crystal  space group  system  functional  mean density of states in a window of roughly ±0.4 eV centred on EF [states/eV per atom]
W7Co6  R-3m  -1.2% biaxial strain in the (10-10) plane  HSE06  0.490